* amorphous Pr2Si2O7/GaP interface: dielectric-dependent PBE0 (remark: a learned potential made the glass; this method failed its lab check; 4f levels left out) calculated band-gap energy of the gate insulator 6.764 eV
* amorphous Sc2Sn2O7/Si interface: dielectric-dependent PBE0 (remark: a learned potential made the glass; this method failed its lab check) calculated band-gap energy of the gate insulator 4.219 eV